Calculated properties

| Compound | Case | Functional | Remark | Ni 2p3/2 binding energy shift relative to the substrate peak [eV] | Initial-state contribution to the Ni 2p3/2 core-level shift relative to the substrate peak [eV] | Final-state component of the Ni 2p3/2 CLS (referenced to the substrate line) [eV] |
|---|---|---|---|---|---|---|
| clean NiSi(010) (Pnma setting, b the shortest axis) | surface Ni atom (bonded to 4 Si, and to Cl of the adsorbate; 0.2 Å above the adsorbate-free surface's top heavy atom) beside reacted TaCl5 (split into Cl3Ta (on Ni and Si) and 2 × Cl (on Si)), surface concentration Γ = 0.89 nm⁻² | r2SCAN ΔSCF on r2SCAN+rVV10 geometries | its lab check passed, but had no case like this; the thin slab distorts; the surface is metastable, as it has a lower form; other products may be lower | -0.85 | -0.80 | -0.05 |